First-principles data

Sr3P2O [R-3c], O vacancy
functional: the study of a defect in DD-RSH-CAM (with r2SCAN's lattice and size correction)
depth of the defect donor level below the conduction band edge (DD-RSH-CAM functional): 0.94 eV

CsSbSe2 [C2/c]
functional: r2SCAN meta-GGA
ρ: 4.11 g cm⁻³
formation energy ΔE_cp relative to the most competing phases: 15 meV/atom
crystal binding energy relative to isolated atoms: 2.90 eV atom⁻¹
experiment: CsSbSe2 (P21/c): density 4.92 g/cm³ (direct density measurement)

BaTbPt4 [F-43m]
functional: r2SCAN meta-GGA
remark: 4f moments left out
total magnetic moment per atom: 0.00 μ_B/atom

CaSnGe [Cmcm, #63]
functional: HSE06 hybrid DFT
computed band gap E_g: 0.00 eV

Mg7Zn3O10 [Pmmn], carriers: electrons
functional: HSE06 hybrid DFT
minimum vertical separation between the two lowest conduction bands near the CBM (HSE06, up to 5 eV): 0.47 eV

LuBiSc2(BO3)4 [P1, #1]
functional: r2SCAN meta-GGA
atomic volume: 11.3 Å³/atom

TaNi2Os [Cmcm, #63]
functional: r2SCAN meta-GGA
total magnetic moment per atom: 0.00 μ_B/atom

FrBO2 [Pnma, #62]
functional: r2SCAN+rVV10
atomic volume: 18.8 Å³/atom

β-YF3-type SmF3(010) surface
functional: r2SCAN meta-GGA
remark: 4f levels left out
IP: 9.31 eV

Cd16Be3SnS20(101) surface [I-4, #82]
functional: r2SCAN meta-GGA
remark: may be polar
specific surface energy: 0.58 J m-2

Nb4Mo7Au6Si20 [I4/mmm, #139]
functional: r2SCAN meta-GGA
B_0: 192 GPa

KLi3Mg4V4Si16O48 [P-1, #2]
functional: HSE06 hybrid DFT
computed band gap E_g: 4.56 eV

Cs2CaO2 [Ibam, #72]
functional: r2SCAN+rVV10
formation enthalpy: -1.93 eV atom⁻¹

Ni3Pt3GeSi2(10-11) surface [P-62m, #189], nonmagnetic calculation
functional: r2SCAN meta-GGA
specific surface energy: 1.61 J m-2

Ta7WSi16 [P222, #16]
functional: r2SCAN meta-GGA
ρ: 9.11 g cm⁻³
formation energy ΔE_cp relative to the most competing phases: 50 meV/atom
crystal binding energy relative to isolated atoms: 6.16 eV atom⁻¹
electronic DOS g(E_F): 0.23 per eV per atom

Cs2BaCaH6 [Fm-3m, #225]
functional: HSE06 hybrid DFT
computed band gap E_g: 3.65 eV

Hf2Zr6B5AsN4 [P63/mmc, #194]
functional: r2SCAN meta-GGA
elastic shear modulus: 155 GPa
modulus of elasticity in tension: 377 GPa

CeTeCl [Pnma, #62]
functional: r2SCAN+rVV10
elongation of the equilibrium morphology: 1.03
Wulff shape flatness: 1.11
percentage area of the main crystallographic form in the equilibrium habit: 20 %
average surface energy of the equilibrium crystal shape: 0.64 J m-2
energy of formation of a 5 nm nanocrystal: -2.089 eV atom⁻¹
sphericity of the Wulff shape: 0.96

LaCo9Ge4 [I4/mcm, #140]
functional: r2SCAN meta-GGA
formation enthalpy: -0.20 eV atom⁻¹

In2GaAlO6 [Cm, #8]
functional: the study of doping limits (r2SCAN, against HSE06's band edges)
upper limit of the Fermi level under n-type doping, measured down from the CBM: -1.38 eV

Ba7Ga3(10-12) surface [P63mc, #186]
functional: r2SCAN+rVV10
specific surface energy: 0.46 J m-2

Cu4Al [I4/m, #87]
functional: r2SCAN meta-GGA
atomic volume: 11.9 Å³/atom

Tm6MgSb2 [P-62m]
functional: r2SCAN meta-GGA
formation enthalpy: -0.55 eV atom⁻¹

Ca2O(O2) [P2/c, #13]
functional: r2SCAN+rVV10
formation enthalpy: -2.54 eV atom⁻¹

InGaO3(001) surface [Pnma, #62]
functional: r2SCAN meta-GGA
IP: 6.92 eV

CdGa35Al3N39 [R3, #146], neutral N vacancy (V_N)
functional: r2SCAN meta-GGA
vacancy-induced change in total magnetic moment: 0.00 μ_B

Cu2Hg2CdBe3Al2Te10 [C2]
functional: r2SCAN+rVV10
total magnetic moment per atom: 0.00 μ_B/atom

Al3As5O12(01-12) surface [R3, #146]
functional: r2SCAN meta-GGA
remark: perhaps lowered by a distortion
specific surface energy: 0.51 J m-2

Zr4W3Mo3Re2 [P-6m2]
functional: r2SCAN meta-GGA
formation enthalpy: -0.21 eV atom⁻¹

CoZn3 [I4/mmm, #139]
functional: r2SCAN+rVV10
total magnetic moment per atom: 0.00 μ_B/atom

Mo3Au2N2 [P-3m1]
functional: r2SCAN meta-GGA
formation enthalpy: -0.23 eV atom⁻¹

HfPdGe [F-43m, #216], interstitial He atom (He_i)
functional: r2SCAN meta-GGA
binding energy for single-He insertion: -1.19 eV
lattice volume expansion due to a single helium interstitial: 3.1 Å³
change in total magnetization of the cell upon insertion of one He atom: 0.00 μ_B